First-principles data

Crystal & Symmetry & Theory & Result \\
\hline
orthorhombic thallium uranium titanium telluride (TlUTiTe₅) & Pmma, no. 51 & r2SCAN+rVV10 & mean Bader charge (Tl) 0.59 e; mean Bader charge (U) 1.67 e; mean Bader charge (Ti) 1.41 e; mean Bader charge (Te) -0.73 e \\
monoclinic La₂Ru₂GaSn intermetallic & Cm, no. 8 & DFT (r2SCAN) & electrons per atom (filled shells, Sn 5p) 2.7; band centre from the Fermi level (filled shells, Sn 5p) -2.41 eV \\